First-principles data

ordered Sn$_{0.5}$Si$_{0.25}$Ge$_{0.25}$O$_{2}$ (Immm, orthorhombic)
functional: PBE
hole mass (harmonic mean over directions): 1.381 m_e

PbCdSSe (R3m, rhombohedral)
functional: optB86b-vdW
hole mass (harmonic mean over directions): 0.474 m_e

BiSbS3 (Cm), sheet, 2 layers
functional: r²SCAN+D3(BJ)
remark: doubtful
hole mass (harmonic mean over directions): 2.260 m_e

Sc3AlInN5 (Cm)
functional: PBE
hole mass (harmonic mean over directions): 0.594 m_e

InScZnO4 (R3m)
functional: PW91
hole mass (harmonic mean over directions): 0.849 m_e

B$_{4}$P$_{3}$N (Cm, monoclinic)
functional: GFN1-xTB (tight binding)
hole mass (harmonic mean over directions): 0.351 m_e
shear modulus (Hill average): 138.3 GPa
Young's modulus (Hill average): 333.0 GPa
highest zone-centre vibration of the computed cell: 890.7 cm⁻¹
energy of mixing from BN and BP in the P63mc structure: 320.4 meV/atom
Poisson's ratio (Hill average): 0.203

β-GaN
functional: PBEsol
hole mass (harmonic mean over directions): 0.353 m_e
measured: GaN (hexagonal, P63mc): hole mass = 0.8 m_e (300 K)

zinc-blende InP (F$\bar{4}$3m, cubic)
functional: GLLB-SC
hole mass (harmonic mean over directions): 0.180 m_e
measured: hole mass = 0.4 m_e (298 K)

HfSn$_{2}$S$_{6}$ (C2/m, monoclinic)
functional: r²SCAN
hole mass (harmonic mean over directions): 0.566 m_e

IrSbS (Pmn2$_{1}$, orthorhombic)
functional: PW91
hole mass (harmonic mean over directions): 0.452 m_e

ordered Mg$_{0.75}$Zn$_{0.25}$Ge$_{0.5}$Si$_{0.5}$N$_{2}$ (P1, triclinic)
functional: PBEsol+D3
hole mass (harmonic mean over directions): 1.310 m_e

MgSn$_{5}$O$_{6}$ (Cm, monoclinic)
functional: LDA
hole mass (harmonic mean over directions): 0.838 m_e

Ga2TeSe (P3m1)
functional: PBE+D3(BJ)
hole mass (harmonic mean over directions): 0.178 m_e

Y$_{2}$O$_{2}$Te (I4/mmm, tetragonal)
functional: TASK
hole mass (harmonic mean over directions): 0.433 m_e

ordered In$_{0.5}$AlGa$_{0.5}$O$_{3}$ (R3, rhombohedral)
functional: PBE+D3(BJ)
remark: doubtful
hole mass (harmonic mean over directions): 1.705 m_e

ordered Mg$_{0.25}$Cd$_{0.25}$Zn$_{0.5}$Te (Cm, monoclinic)
functional: GLLB-SC
hole mass (harmonic mean over directions): 0.269 m_e

InGaAlN3 (P21)
functional: PBEsol
hole mass (harmonic mean over directions): 0.457 m_e
shear modulus (Hill average): 90.28 GPa
Young's modulus (Hill average): 230.9 GPa
highest zone-centre vibration of the computed cell: 691.8 cm⁻¹
Poisson's ratio (Hill average): 0.279
Vickers hardness (empirical estimate): 13.63 GPa

Hf$_{2}$ZrS$_{4}$Se$_{2}$ (C2/m, monoclinic)
functional: r²SCAN+D3(BJ)
hole mass (harmonic mean over directions): 0.716 m_e

Hf$_{3}$S$_{5}$Se (Cm, monoclinic), two-dimensional structure, layer number N = 1
functional: rVV10
hole mass (harmonic mean over directions): 0.231 m_e

Ge2Sb4Se3Te5 (Cm)
functional: optB88-vdW
hole mass (harmonic mean over directions): 0.192 m_e

Bi4Sb4SeS5Te6 (Pm)
functional: LDA
hole mass (harmonic mean over directions): 0.211 m_e

MgCd$_{2}$Se$_{2}$S (P2$_{1}$, monoclinic)
functional: GLLB-SC
hole mass (harmonic mean over directions): 0.497 m_e

HfGeSi$_{4}$N$_{8}$ (R3m, rhombohedral)
functional: GFN1-xTB (tight binding)
hole mass (harmonic mean over directions): 1.052 m_e
shear modulus (Hill average): 140.3 GPa
Young's modulus (Hill average): 342.1 GPa
elastic constant C11: 403.8 GPa
elastic constant C12: 91.31 GPa
elastic constant C13: 115.5 GPa

Rb2LiAu3 (P-3m1)
functional: PBE
hole mass (harmonic mean over directions): 0.615 m_e
shear modulus (Hill average): 7.99 GPa
Young's modulus (Hill average): 20.61 GPa
highest zone-centre vibration of the computed cell: 307.7 cm⁻¹
Poisson's ratio (Hill average): 0.291
longitudinal speed of sound in a polycrystal: 2.073 km/s